formula; system; theory; remark; ¹⁷O quadrupolar coupling constant C_Q [MHz]; EFG asymmetry parameter η
amorphous InGaZnO4 of low density (5.53 g/cm³); "O atom (bonded to 1 In and 2 Ga; to 1 In and 3 Ga without the defect; 3.32 Å from the defect) at an O vacancy (charge +2; the missing O was bonded to 2 Ga and 1 Zn; nearest metals Ga at 1.8 Å, Zn at 2.0 Å, Ga at 2.1 Å, Ga at 3.3 Å and Ga at 3.7 Å)"; r2SCAN meta-GGA; "such values missed their lab check; a learned potential made the glass"; 5.57; 0.49